thallium barium fluoride TlBa₂F₇ (#14), Agᵢ
functional: DFT-r2SCAN
binding energy of a single interstitial Ag atom: -1.36 eV
partial atomic volume of a single added Ag atom: 15.5 Å3
net cell magnetic moment change ΔM for one added Ag atom: 1 μ_B